Relaxed structures from a DFT study of the reaction O-H* + SiMe(NMe2)3 → O-SiMe(NMe2)2* + HNMe2 (first ligand exchange) on hydroxylated α-Al2O3(0001), with 15.3 bridging OH per nm²

They can include metastable forms, forms that only their symmetry keeps from distorting, and reference structures, such as a clean host or a free molecule. Many lattices were held, and may come from another functional. Learned potentials proposed many of the starting structures, and made any amorphous part.

A slab (49 Al, 7 C, 42 H, 3 N, 84 O and 1 Si atoms), relaxed in r2SCAN+rVV10 with the first 35 atoms held:
186
Lattice="12.5758 0 0 -6.2879 10.891 0 0 0 27.5" pbc="T T F"
Al 0.001 0 6
Al 8.085 1.556 6
Al 3.594 3.112 6
Al -0.897 4.668 6
Al 7.187 6.224 6
Al 2.696 7.78 6
Al -1.796 9.335 6
O 11.002 0.59 6.137
O 1.299 1.069 6.137
O 3.871 1.453 6.137
O 6.511 2.146 6.137
O 9.383 2.625 6.137
O -0.621 3.009 6.137
O 2.019 3.702 6.137
O 4.892 4.181 6.137
O 7.464 4.565 6.137
O -2.472 5.258 6.137
O 0.401 5.737 6.137
O 2.972 6.121 6.137
O 5.612 6.814 6.137
O -4.091 7.293 6.137
O -1.519 7.677 6.137
O 1.121 8.369 6.137
O 3.994 8.848 6.137
O 6.565 9.233 6.137
O -3.37 9.925 6.137
O -0.498 10.404 6.137
O 2.074 10.789 6.137
Al 5.391 1.038 7.002
Al 0.899 2.594 7.002
Al 8.984 4.149 7.002
Al 4.492 5.705 7.002
Al 0.001 7.261 7.002
Al -4.491 8.817 7.002
Al 3.594 10.373 7.002
Al 2.695 0.519 7.279
Al 10.78 2.075 7.279
Al 6.288 3.631 7.278
Al 1.798 5.187 7.279
Al -2.694 6.743 7.279
Al 5.39 8.298 7.279
Al 0.899 9.854 7.279
O 4.275 0.067 8.279
O 6.787 0.559 8.276
O 9.599 0.932 8.276
O -0.215 1.623 8.279
O 2.296 2.115 8.278
O 5.107 2.487 8.278
O 7.869 3.178 8.278
O 10.381 3.671 8.277
O 0.616 4.044 8.278
O 3.378 4.733 8.278
O 5.889 5.227 8.277
O 8.701 5.6 8.277
O -1.114 6.29 8.28
O 1.397 6.783 8.277
O 4.209 7.154 8.276
O 6.97 7.846 8.279
O -3.094 8.338 8.277
O -0.283 8.711 8.277
O 2.479 9.402 8.279
O 4.991 9.894 8.276
O -4.774 10.267 8.278
Al 8.087 1.554 9.147
Al 3.594 3.112 9.15
Al -0.895 4.667 9.15
Al 7.187 6.222 9.148
Al -1.795 9.334 9.147
Al -6.288 10.89 9.15
Al 2.696 7.778 9.151
Al 5.387 1.039 9.605
Al 0.897 2.595 9.608
Al 8.982 4.151 9.605
Al 4.488 5.707 9.608
Al 0 7.26 9.607
Al -4.497 8.819 9.608
Al 3.592 10.37 9.607
O 8.361 0.123 10.46
O 11.186 0.482 10.46
O 1.111 0.965 10.465
O 3.869 1.677 10.461
O 6.696 2.034 10.462
O 9.196 2.521 10.461
O -0.622 3.233 10.461
O 2.205 3.59 10.467
O 4.706 4.075 10.459
O 7.465 4.79 10.456
O -2.287 5.145 10.465
O 0.214 5.63 10.464
O 2.967 6.342 10.456
O 5.796 6.7 10.468
O 8.299 7.188 10.461
O -1.518 7.902 10.462
O 1.302 8.258 10.465
O 3.803 8.738 10.458
O 6.561 9.456 10.462
O -3.187 9.813 10.465
O -0.685 10.301 10.461
Al 2.694 0.519 11.384
Al 10.78 2.073 11.382
Al 6.29 3.63 11.374
Al 1.801 5.188 11.396
Al -2.693 6.741 11.379
Al 5.381 8.292 11.401
Al 0.901 9.851 11.38
Al 12.553 0.018 11.715
Al 8.062 1.577 11.712
Al 3.574 3.133 11.716
Al -0.917 4.687 11.715
Al 7.165 6.244 11.713
Al 2.676 7.792 11.72
Al -1.821 9.357 11.711
O 6.942 0.444 12.609
H 4.819 0.607 12.639
O 9.6 1.106 12.567
O -0.425 1.537 12.629
O 2.452 1.998 12.612
H 0.329 2.153 12.649
O 5.116 2.653 12.561
O 7.664 3.098 12.621
O -2.04 3.555 12.608
H 8.421 3.711 12.639
O 0.621 4.208 12.566
O 3.175 4.648 12.627
O 6.051 5.102 12.601
O 8.707 5.769 12.564
O -1.318 6.212 12.62
O 1.555 6.663 12.601
H -0.56 6.825 12.631
O 4.211 7.332 12.573
O 6.77 7.766 12.625
O -2.937 8.22 12.608
H 7.52 8.387 12.636
O -0.284 8.896 12.582
O 2.273 9.324 12.616
O 5.119 9.789 12.575
H 3.038 9.929 12.623
O -4.771 10.434 12.566
O -2.219 10.877 12.624
H 3.911 5.286 12.653
H 7.365 0.168 13.428
H 2.866 1.706 13.429
H -1.628 3.261 13.425
H 6.478 4.783 13.402
H -2.51 7.926 13.418
H 5.428 9.517 13.442
H 9.753 1.396 13.467
H 5.281 2.928 13.464
H 0.803 4.481 13.466
H 8.87 6.054 13.464
H 1.921 6.456 13.473
H 4.3 7.537 13.518
H -0.172 9.28 13.453
H -4.614 10.713 13.469
H 0.07 6.042 14.749
H 6.134 6.47 14.837
H 6.234 8.677 14.931
H 0.415 7.735 15.001
H 2.149 9.496 15.012
H 2.076 4.391 15.14
H 4.681 5.547 15.211
C 0.515 6.75 15.456
H 4.886 9.7 15.496
C 5.317 6.366 15.558
N 4.557 7.614 15.582
N 1.917 6.432 15.703
C 5.438 8.774 15.682
C 2.089 5.022 16.04
C 2.244 9.299 16.087
H -0.092 6.716 16.378
Si 2.998 7.619 16.362
H 3.043 4.857 16.546
H 5.74 6.096 16.539
H 2.861 10.086 16.532
H 1.255 9.367 16.551
H 1.296 4.676 16.721
H 5.939 8.874 16.659
N 3.224 7.181 18.02
H 1.21 6.623 18.23
H 5.258 7.666 18.171
C 2.075 6.872 18.848
C 4.387 7.52 18.809
H 4.244 8.436 19.407
H 2.282 6.009 19.498
H 4.624 6.708 19.513
H 1.793 7.713 19.502

A slab (49 Al, 7 C, 42 H, 3 N, 84 O and 1 Si atoms), relaxed in r2SCAN+rVV10 with the first 35 atoms held:
186
Lattice="12.5758 0 0 -6.2879 10.891 0 0 0 27.5" pbc="T T F"
Al 0.001 0 6
Al 8.085 1.556 6
Al 3.594 3.112 6
Al -0.897 4.668 6
Al 7.187 6.224 6
Al 2.696 7.78 6
Al -1.796 9.335 6
O 11.002 0.59 6.137
O 1.299 1.069 6.137
O 3.871 1.453 6.137
O 6.511 2.146 6.137
O 9.383 2.625 6.137
O -0.621 3.009 6.137
O 2.019 3.702 6.137
O 4.892 4.181 6.137
O 7.464 4.565 6.137
O -2.472 5.258 6.137
O 0.401 5.737 6.137
O 2.972 6.121 6.137
O 5.612 6.814 6.137
O -4.091 7.293 6.137
O -1.519 7.677 6.137
O 1.121 8.369 6.137
O 3.994 8.848 6.137
O 6.565 9.233 6.137
O -3.37 9.925 6.137
O -0.498 10.404 6.137
O 2.074 10.789 6.137
Al 5.391 1.038 7.002
Al 0.899 2.594 7.002
Al 8.984 4.149 7.002
Al 4.492 5.705 7.002
Al 0.001 7.261 7.002
Al -4.491 8.817 7.002
Al 3.594 10.373 7.002
Al 2.695 0.519 7.28
Al 10.78 2.074 7.279
Al 6.289 3.631 7.279
Al 1.797 5.187 7.28
Al -2.694 6.743 7.278
Al 5.389 8.299 7.28
Al 0.9 9.854 7.279
O 4.276 0.068 8.281
O 6.787 0.56 8.277
O 9.599 0.932 8.276
O -0.214 1.622 8.281
O 2.296 2.115 8.281
O 5.107 2.488 8.28
O 7.869 3.179 8.278
O 10.381 3.671 8.276
O 0.618 4.043 8.281
O 3.376 4.731 8.28
O 5.888 5.224 8.277
O 8.7 5.6 8.275
O -1.114 6.29 8.279
O 1.396 6.781 8.276
O 4.208 7.152 8.278
O 6.97 7.847 8.278
O -3.092 8.34 8.275
O -0.282 8.712 8.276
O 2.477 9.402 8.277
O 4.991 9.894 8.275
O -4.774 10.268 8.279
Al 8.088 1.555 9.149
Al -0.897 4.666 9.149
Al 7.185 6.222 9.145
Al -1.793 9.334 9.147
Al 3.595 3.111 9.15
Al 2.695 7.777 9.153
Al 6.287 10.888 9.154
Al 5.392 1.038 9.607
Al 0.896 2.594 9.61
Al 8.981 4.151 9.604
Al 4.484 5.706 9.61
Al 0.002 7.26 9.606
Al -4.495 8.821 9.606
Al 3.59 10.369 9.606
O 8.359 0.124 10.457
O 11.186 0.476 10.462
O 1.113 0.966 10.469
O 3.871 1.677 10.466
O 6.694 2.038 10.466
O 9.193 2.52 10.459
O -0.625 3.232 10.46
O 2.203 3.586 10.482
O 4.699 4.075 10.47
O 7.466 4.793 10.457
O -2.288 5.146 10.461
O 0.209 5.628 10.466
O 2.957 6.329 10.454
O 5.8 6.699 10.462
O 8.307 7.19 10.454
O -1.515 7.903 10.459
O 1.307 8.252 10.463
O 3.802 8.74 10.453
O 6.563 9.458 10.46
O -3.183 9.813 10.465
O -0.681 10.299 10.463
Al 2.694 0.515 11.379
Al 10.776 2.069 11.375
Al 6.291 3.644 11.383
Al 1.782 5.184 11.396
Al -2.686 6.744 11.376
Al 5.384 8.295 11.398
Al 0.911 9.845 11.379
Al 12.549 0.009 11.726
Al 8.057 1.579 11.716
Al 3.584 3.123 11.718
Al -0.923 4.684 11.715
Al 7.185 6.258 11.705
Al 2.69 7.782 11.722
Al -1.811 9.355 11.714
O 6.944 0.438 12.61
H 4.844 0.589 12.634
O 9.599 1.103 12.559
O -0.432 1.54 12.618
O 2.482 1.99 12.648
H 0.314 2.165 12.639
O 5.126 2.662 12.57
O 7.658 3.105 12.625
O 10.511 3.558 12.588
H 8.418 3.714 12.645
O 0.602 4.219 12.593
O 3.201 4.667 12.59
O 6.052 5.138 12.595
O 8.716 5.774 12.563
O -1.318 6.212 12.62
H 4.414 6.413 12.621
O 1.551 6.661 12.606
H -0.555 6.818 12.636
O 4.228 7.366 12.585
O 6.785 7.775 12.608
O -2.932 8.223 12.605
H 7.531 8.399 12.626
O -0.272 8.88 12.567
O 2.28 9.315 12.612
O 5.12 9.776 12.586
H 3.049 9.913 12.634
O -4.764 10.439 12.562
O -2.209 10.877 12.626
H 7.368 0.142 13.421
H 2.963 1.61 13.39
H -1.693 3.279 13.428
H 6.448 4.869 13.429
H -2.516 7.931 13.421
H 5.404 9.408 13.427
H 9.772 1.354 13.466
H 5.338 2.911 13.47
H 0.695 4.47 13.524
H 2.947 4.658 13.517
H 8.858 6.084 13.459
H 1.889 6.448 13.485
H -0.113 9.174 13.465
H -4.61 10.686 13.474
H 4.72 6.806 14.732
H -0.525 2.772 14.824
H 2.755 8.023 14.815
H -1.15 5.177 14.951
H 1.14 2.336 15.082
H 4.805 5.12 15.231
H 3.523 2.976 15.272
C 0.311 2.895 15.517
C 4.408 6.099 15.504
N 2.944 6.063 15.568
H 1.303 7.396 15.603
N 0.643 4.309 15.663
C 2.395 7.418 15.654
C -0.558 5.116 15.873
H -0.293 6.133 16.168
C 3.285 3.274 16.299
Si 2.154 4.758 16.395
H 0.017 2.424 16.47
H 4.867 6.399 16.461
H 2.676 7.926 16.591
H -1.194 4.7 16.67
H 2.828 2.413 16.796
H 4.227 3.481 16.814
N 1.813 5.256 18.011
H 3.458 6.554 18.135
H 0.211 3.919 18.246
C 2.768 6.019 18.788
C 0.899 4.51 18.853
H 2.258 6.761 19.419
H 1.429 3.82 19.529
H 0.299 5.186 19.479
H 3.366 5.377 19.457

A slab (49 Al, 7 C, 42 H, 3 N, 84 O and 1 Si atoms), relaxed in r2SCAN+rVV10 with the first 35 atoms held:
186
Lattice="12.5758 0 0 -6.2879 10.891 0 0 0 27.5" pbc="T T F"
Al 0.001 0 6
Al 8.085 1.556 6
Al 3.594 3.112 6
Al -0.897 4.668 6
Al 7.187 6.224 6
Al 2.696 7.78 6
Al -1.796 9.335 6
O 11.002 0.59 6.137
O 1.299 1.069 6.137
O 3.871 1.453 6.137
O 6.511 2.146 6.137
O 9.383 2.625 6.137
O -0.621 3.009 6.137
O 2.019 3.702 6.137
O 4.892 4.181 6.137
O 7.464 4.565 6.137
O -2.472 5.258 6.137
O 0.401 5.737 6.137
O 2.972 6.121 6.137
O 5.612 6.814 6.137
O -4.091 7.293 6.137
O -1.519 7.677 6.137
O 1.121 8.369 6.137
O 3.994 8.848 6.137
O 6.565 9.233 6.137
O -3.37 9.925 6.137
O -0.498 10.404 6.137
O 2.074 10.788 6.137
Al 5.39 1.038 7.002
Al 0.899 2.594 7.002
Al 8.984 4.149 7.002
Al 4.492 5.705 7.002
Al 0.001 7.261 7.002
Al -4.49 8.817 7.002
Al 3.594 10.373 7.002
Al 2.695 0.519 7.278
Al 10.78 2.074 7.279
Al 6.289 3.631 7.278
Al 1.798 5.187 7.28
Al -2.694 6.742 7.28
Al 5.39 8.298 7.279
Al 0.899 9.854 7.279
O 4.276 0.067 8.279
O 6.788 0.559 8.276
O 9.599 0.931 8.277
O -0.216 1.622 8.28
O 2.296 2.115 8.276
O 5.107 2.488 8.277
O 7.87 3.178 8.278
O 10.381 3.671 8.277
O 0.616 4.043 8.277
O 3.377 4.734 8.279
O 5.889 5.227 8.276
O 8.701 5.6 8.277
O -1.114 6.291 8.28
O 1.398 6.783 8.277
O 4.208 7.155 8.278
O 6.971 7.846 8.279
O -3.093 8.338 8.278
O -0.282 8.711 8.278
O 2.48 9.401 8.28
O 4.991 9.894 8.278
O -4.774 10.267 8.278
Al 8.087 1.555 9.148
Al 3.594 3.111 9.148
Al -0.896 4.667 9.15
Al 7.188 6.222 9.149
Al -1.794 9.335 9.148
Al 2.696 7.778 9.152
Al -6.287 10.89 9.151
Al 5.388 1.04 9.606
Al 0.896 2.594 9.609
Al 8.982 4.15 9.606
Al 4.487 5.706 9.607
Al -0.002 7.26 9.608
Al -4.494 8.818 9.608
Al 3.591 10.371 9.608
O 8.36 0.122 10.458
O 11.187 0.477 10.466
O 1.111 0.964 10.463
O 3.869 1.677 10.458
O 6.697 2.034 10.463
O 9.197 2.52 10.462
O -0.622 3.233 10.461
O 2.203 3.589 10.466
O 4.706 4.074 10.459
O 7.464 4.789 10.456
O -2.288 5.145 10.463
O 0.213 5.63 10.462
O 2.967 6.344 10.461
O 5.798 6.701 10.464
O 8.299 7.187 10.462
O -1.519 7.903 10.462
O 1.302 8.257 10.467
O 3.805 8.74 10.464
O 6.563 9.456 10.462
O -3.186 9.814 10.464
O -0.685 10.301 10.461
Al 2.695 0.519 11.382
Al 10.782 2.072 11.383
Al 6.292 3.63 11.379
Al 1.794 5.186 11.395
Al -2.693 6.741 11.382
Al 5.39 8.295 11.386
Al 0.899 9.853 11.381
Al 12.554 0.019 11.72
Al 8.065 1.578 11.715
Al 3.576 3.13 11.712
Al -0.921 4.686 11.716
Al 7.166 6.243 11.716
Al 2.671 7.792 11.722
Al -1.821 9.357 11.713
O 6.944 0.443 12.609
H 4.82 0.607 12.639
O 9.605 1.099 12.563
O -0.423 1.541 12.625
O 2.453 2 12.606
O 5.117 2.653 12.56
O 7.664 3.097 12.622
O -2.042 3.552 12.608
H 8.419 3.712 12.645
O 0.617 4.218 12.571
O 3.176 4.652 12.613
O 6.048 5.105 12.598
H 3.912 5.29 12.62
O 8.708 5.767 12.562
O -1.322 6.211 12.619
O 1.55 6.665 12.607
H -0.561 6.819 12.631
O 4.217 7.317 12.559
O 6.764 7.763 12.626
O -2.942 8.222 12.605
H 7.518 8.378 12.65
O -0.282 8.895 12.58
O 2.275 9.325 12.616
O 5.141 9.775 12.607
H 3.033 9.938 12.632
O -4.768 10.437 12.565
O -2.219 10.879 12.622
H 0.331 2.157 12.654
H 7.363 0.16 13.426
H 2.854 1.701 13.428
H -1.631 3.261 13.427
H 6.457 4.809 13.417
H -2.533 7.933 13.426
H 5.537 9.483 13.433
H 9.772 1.366 13.467
H 5.298 2.9 13.468
H 0.773 4.503 13.474
H 8.869 6.037 13.467
H 1.86 6.424 13.492
H 4.375 7.546 13.476
H -0.166 9.258 13.46
H -4.606 10.709 13.47
H 2.242 3.64 14.748
H 4.282 4.718 14.697
H 0.13 7.362 14.686
H 2.388 8.39 14.8
H 5.341 6.033 15.214
C 4.879 5.083 15.536
H 0.702 3.652 15.622
H -0.203 5.905 15.623
C 0.35 6.849 15.629
C 1.79 3.685 15.745
H 5.705 4.373 15.719
C 2.542 7.851 15.744
N 1.781 6.609 15.756
H 3.609 7.636 15.859
H 2.079 2.777 16.283
H -0.044 7.463 16.457
Si 2.343 5.221 16.639
H 2.251 8.531 16.564
N 4.062 5.243 16.719
H 5.206 6.788 17.626
C 4.793 5.787 17.841
H 5.641 5.139 18.106
N 1.681 5.244 18.229
H 1.346 7.312 18.25
H 1.97 3.188 18.553
H 4.145 5.87 18.716
C 1.386 6.468 18.94
C 1.775 4.103 19.116
H 0.414 6.401 19.451
H 0.837 3.962 19.672
H 2.142 6.699 19.711
H 2.582 4.218 19.859

A slab (49 Al, 21 H and 84 O atoms), relaxed in r2SCAN+rVV10 with the first 35 atoms held:
154
Lattice="12.5758 0 0 -6.2879 10.891 0 0 0 27.5" pbc="T T F"
Al 0.001 0 6
Al 8.085 1.556 6
Al 3.594 3.112 6
Al -0.897 4.668 6
Al 7.187 6.224 6
Al 2.696 7.78 6
Al -1.796 9.335 6
O 11.002 0.59 6.137
O 1.299 1.069 6.137
O 3.871 1.453 6.137
O 6.511 2.146 6.137
O 9.383 2.625 6.137
O -0.621 3.009 6.137
O 2.019 3.702 6.137
O 4.892 4.181 6.137
O 7.464 4.565 6.137
O -2.472 5.258 6.137
O 0.401 5.737 6.137
O 2.972 6.121 6.137
O 5.612 6.814 6.137
O -4.091 7.293 6.137
O -1.519 7.677 6.137
O 1.121 8.369 6.137
O 3.994 8.848 6.137
O 6.565 9.233 6.137
O -3.37 9.925 6.137
O -0.498 10.404 6.137
O 2.074 10.788 6.137
Al 5.39 1.038 7.002
Al 0.899 2.594 7.002
Al 8.984 4.149 7.002
Al 4.492 5.705 7.002
Al 0.001 7.261 7.002
Al -4.49 8.817 7.002
Al 3.594 10.373 7.002
Al 2.695 0.518 7.279
Al 10.781 2.074 7.279
Al 6.288 3.633 7.279
Al 1.799 5.187 7.279
Al -2.695 6.742 7.278
Al 5.39 8.299 7.281
Al 0.9 9.854 7.278
O 4.277 0.067 8.279
O 6.787 0.561 8.28
O 9.597 0.932 8.278
O -0.213 1.622 8.282
O 2.298 2.114 8.28
O 5.106 2.488 8.279
O 7.869 3.179 8.278
O 10.383 3.669 8.274
O 0.619 4.042 8.279
O 3.376 4.733 8.278
O 5.887 5.226 8.277
O 8.701 5.599 8.275
O -1.111 6.288 8.279
O 1.398 6.782 8.276
O 4.206 7.154 8.278
O 6.972 7.847 8.278
O -3.092 8.339 8.273
O -0.282 8.712 8.277
O 2.477 9.404 8.28
O 4.99 9.896 8.277
O -4.773 10.268 8.279
Al 8.086 1.559 9.147
Al 3.594 3.115 9.15
Al -0.893 4.663 9.143
Al -1.796 9.334 9.143
Al 7.185 6.223 9.151
Al 2.696 7.779 9.155
Al 6.288 10.887 9.157
Al 5.393 1.042 9.605
Al 0.901 2.588 9.611
Al 8.978 4.153 9.603
Al 4.489 5.711 9.614
Al 0.004 7.258 9.604
Al -4.499 8.817 9.607
Al 3.591 10.373 9.61
O 8.352 0.132 10.465
O 11.186 0.479 10.466
O 1.114 0.962 10.471
O 3.875 1.663 10.466
O 6.689 2.047 10.473
O 9.203 2.521 10.452
O -0.615 3.23 10.465
O 2.204 3.577 10.48
O 4.695 4.076 10.465
O 7.466 4.8 10.453
O -2.282 5.14 10.455
O 0.218 5.628 10.465
O 2.962 6.329 10.462
O 5.802 6.709 10.458
O 8.311 7.187 10.453
O -1.518 7.894 10.455
O 1.307 8.252 10.46
O 3.799 8.744 10.456
O 6.561 9.46 10.461
O -3.185 9.806 10.462
O -0.687 10.299 10.467
Al 2.696 0.509 11.383
Al 10.784 2.067 11.385
Al 6.291 3.678 11.403
Al 1.799 5.178 11.387
Al -2.689 6.728 11.377
Al 5.384 8.295 11.41
Al 0.902 9.849 11.367
Al 12.551 0.006 11.733
Al 8.072 1.603 11.703
Al 3.62 3.103 11.713
Al -0.924 4.676 11.7
Al 7.19 6.268 11.72
Al 2.696 7.8 11.725
Al -1.827 9.319 11.705
O -0.271 8.888 12.55
H 4.902 0.414 12.643
O 6.888 0.501 12.613
O 9.591 1.104 12.565
O -0.426 1.534 12.63
O 2.496 1.984 12.632
O 5.145 2.79 12.642
O 7.675 3.121 12.602
O -2.043 3.549 12.599
H 8.421 3.744 12.643
O 0.597 4.242 12.625
O 3.186 4.638 12.607
O 6.025 5.177 12.559
O 8.724 5.756 12.551
O -1.309 6.202 12.616
O 1.56 6.67 12.618
H -0.557 6.821 12.618
O 4.221 7.383 12.603
O 6.791 7.787 12.605
O -2.94 8.198 12.599
H 7.529 8.418 12.626
O 2.253 9.341 12.604
O 5.114 9.78 12.583
H 3.022 9.938 12.646
O -4.76 10.436 12.563
O -2.225 10.827 12.641
H 0.327 2.148 12.675
H 4.441 6.439 12.677
H 5.585 1.969 12.886
H 7.283 0.206 13.44
H 2.93 1.659 13.427
H -1.637 3.265 13.423
H 6.194 4.843 13.442
H -2.553 7.916 13.432
H 5.354 9.414 13.438
H 9.754 1.377 13.469
H 2.824 4.382 13.459
H 0.577 4.726 13.455
H 8.876 6.003 13.463
H 1.984 6.506 13.465
H -0.078 9.076 13.468
H -4.61 10.675 13.479

A slab (49 Al, 5 C, 35 H, 2 N, 84 O and 1 Si atoms), relaxed in r2SCAN+rVV10 with the first 35 atoms held:
176
Lattice="12.5758 0 0 -6.2879 10.891 0 0 0 27.5" pbc="T T F"
Al 0.001 0 6
Al 8.085 1.556 6
Al 3.594 3.112 6
Al -0.897 4.668 6
Al 7.187 6.224 6
Al 2.696 7.78 6
Al -1.796 9.335 6
O 11.002 0.59 6.137
O 1.299 1.069 6.137
O 3.871 1.453 6.137
O 6.511 2.146 6.137
O 9.383 2.625 6.137
O -0.621 3.009 6.137
O 2.019 3.702 6.137
O 4.892 4.181 6.137
O 7.464 4.565 6.137
O -2.472 5.258 6.137
O 0.401 5.737 6.137
O 2.972 6.121 6.137
O 5.612 6.814 6.137
O -4.091 7.293 6.137
O -1.519 7.677 6.137
O 1.121 8.369 6.137
O 3.994 8.848 6.137
O 6.565 9.233 6.137
O -3.37 9.925 6.137
O -0.498 10.404 6.137
O 2.074 10.789 6.137
Al 5.391 1.038 7.002
Al 0.899 2.594 7.002
Al 8.984 4.149 7.002
Al 4.492 5.705 7.002
Al 0.001 7.261 7.002
Al -4.491 8.817 7.002
Al 3.594 10.373 7.002
Al 2.696 0.519 7.278
Al 10.78 2.075 7.278
Al 6.289 3.631 7.279
Al 1.797 5.188 7.28
Al -2.694 6.742 7.278
Al 5.39 8.299 7.28
Al 0.899 9.855 7.279
O 4.277 0.066 8.277
O 6.789 0.559 8.277
O 9.599 0.932 8.279
O -0.214 1.623 8.278
O 2.297 2.114 8.274
O 5.108 2.487 8.277
O 7.87 3.178 8.28
O 10.381 3.671 8.274
O 0.618 4.046 8.278
O 3.376 4.737 8.285
O 5.889 5.225 8.273
O 8.7 5.6 8.277
O -1.111 6.287 8.277
O 1.4 6.783 8.28
O 4.202 7.151 8.288
O 6.969 7.847 8.276
O -3.095 8.339 8.273
O -0.28 8.71 8.278
O 2.478 9.403 8.28
O 4.991 9.894 8.277
O -4.773 10.268 8.276
Al 0.003 0 9.149
Al 3.597 3.108 9.148
Al -0.896 4.666 9.145
Al 7.184 6.221 9.144
Al -1.795 9.333 9.15
Al 8.087 1.554 9.152
Al 2.69 7.785 9.161
Al 5.392 1.034 9.607
Al 0.9 2.594 9.605
Al 8.982 4.149 9.604
Al 4.48 5.706 9.613
Al 0.001 7.265 9.608
Al -4.49 8.82 9.603
Al 3.591 10.373 9.608
O -0.625 3.234 10.446
O -1.533 7.893 10.443
O 8.363 0.121 10.464
O 11.189 0.479 10.465
O 1.114 0.965 10.462
O 3.875 1.675 10.459
O 6.7 2.034 10.463
O 9.198 2.521 10.464
O 2.213 3.581 10.459
O 4.711 4.075 10.461
O 7.466 4.789 10.46
O -2.285 5.144 10.462
O 0.224 5.645 10.475
O 2.948 6.337 10.5
O 5.802 6.698 10.451
O 8.295 7.187 10.456
O 1.314 8.249 10.475
O 3.804 8.741 10.457
O 6.567 9.46 10.455
O -3.184 9.813 10.462
O -0.685 10.294 10.457
Al 2.701 0.515 11.381
Al 10.783 2.078 11.378
Al 6.295 3.628 11.379
Al 1.798 5.158 11.408
Al -2.701 6.741 11.367
Al 5.396 8.303 11.362
Al 0.899 9.852 11.391
Al 12.557 0.026 11.719
Al 8.068 1.573 11.723
Al 3.582 3.124 11.712
Al -0.907 4.685 11.706
Al 7.162 6.244 11.709
Al 2.676 7.784 11.741
Al -1.809 9.354 11.719
O 0.631 4.217 12.53
H -0.592 6.877 12.518
O 4.254 7.317 12.506
O -0.267 8.898 12.517
O 6.934 0.449 12.591
H 4.837 0.581 12.645
O 9.613 1.106 12.565
O -0.416 1.554 12.621
O 2.46 1.997 12.611
H 0.336 2.175 12.633
O 5.122 2.657 12.562
O 7.669 3.1 12.625
O -2.032 3.564 12.609
H 8.426 3.712 12.644
O 3.184 4.648 12.612
O 6.051 5.11 12.615
H 3.926 5.278 12.611
O 8.707 5.772 12.564
O -1.309 6.225 12.605
O 6.77 7.769 12.614
O -2.947 8.223 12.59
H 7.526 8.383 12.632
O 2.29 9.321 12.627
O 5.146 9.781 12.601
H 3.047 9.935 12.636
O -4.766 10.438 12.564
O -2.221 10.875 12.622
O 1.6 6.706 12.806
H 7.244 0.132 13.442
H 2.885 1.694 13.418
H -1.605 3.259 13.415
H 6.489 4.803 13.415
H 4.483 7.463 13.422
H -2.575 7.974 13.44
H 0.023 8.689 13.43
H 5.549 9.471 13.418
H 9.772 1.379 13.469
H 5.29 2.929 13.465
H 0.827 4.486 13.457
H 8.842 6.086 13.46
H -4.601 10.713 13.466
Si 1.54 6.717 14.442
H -1.064 5.169 14.823
H -1.404 7.055 14.906
N 1.033 5.146 15.045
H 3.947 6.331 14.989
N 0.468 8.006 15.004
H 3.554 8.062 15.045
H 3.004 4.404 15.116
H 1.979 9.475 15.11
C 3.182 7.059 15.27
H 1.749 3.219 15.444
H -0.382 3.655 15.415
H -1.449 8.766 15.363
C -0.301 4.749 15.479
C -0.894 7.824 15.486
H 0.357 10.026 15.542
C 2.047 4.262 15.615
C 1.063 9.188 15.625
H 3.054 6.998 16.357
H -0.52 5.03 16.52
H -0.941 7.551 16.551
H 2.172 4.405 16.699
H 1.278 9.046 16.696
